Computed values

Within PBE+D3(BJ), an isolated sheet of BiSb5Te9 (uniaxial strain of +2% parallel to the shortest primitive vector) is found to have an ionization potential of 5.11 eV.
Within rSCAN, an isolated sheet of WS2 is found to have an ionization potential of 5.99 eV.
A sheet of CrCl3 (+1.5% biaxial strain in its plane) was studied in LDA, where its ionization potential equals 6.60 eV.
An isolated sheet of MoS2 (strained +2.4% along both in-plane axes) was studied in PBEsol, where its ionization potential equals 5.87 eV.